{"compound": "Cu2O8Ti3", "space_group": "C2/m, no. 12", "system": "zirconium atom occupying a titanium lattice site (ZrTi) (site 1 of 2), 1 out of 6", "method": "hybrid DFT (HSE06)", "remark": "not the ground state", "computed largest Eg near the Fermi energy [eV]": 3.101, "computed E_LUMO − E_HOMO [eV]": 3.101, "net μ_spin per cell [μB]": 4, "maximum site-projected spin moment [μB]": 0.768}
{"compound": "Cd3HgTe4", "space_group": "I-42m, no. 121", "system": "bismuth atom occupying a cadmium lattice site (BiCd) (site 2 of 2), 1 out of 15", "lab value": "Cd0.75Hg0.25Te (alloy, F-43m): optical gap = 1.15 eV (film, electrodeposited as x = 0.72, annealed at 300 C with Hg loss, optical absorption)", "method": "hybrid DFT (HSE06)", "computed largest Eg near the Fermi energy [eV]": 1.236, "computed E_LUMO − E_HOMO [eV]": 0.000}